Compound & System & Functional & Remark & Gibbs energy barrier at 25 °C (largest rise from the reactants or any minimum reached first) [kJ/mol] & Log10 of the Eyring rate per bond in s⁻¹ (25 °C, 1 mol/L of etchant) & Log10 of the second-order Eyring rate constant per bond in L mol⁻¹ s⁻¹ (25 °C, dilute limit) \\
\hline
aqueous-phase attack of the H$_2$PO$_4$⁻ ion that cleaves the Si–N bond of Si(NHSiH$_3$)F$_2$-NHSiH$_3$ (a cluster representing silicon nitride) & 3 additional explicit water molecules, 1 M etchant, associative mechanism & ωB97M-V/SMD//B3LYP-D4 & this method missed its lab check; ωB97M-V's Si-N barriers are far below those from measured etch rates & 38.1 & 6.1 & 6.1 \\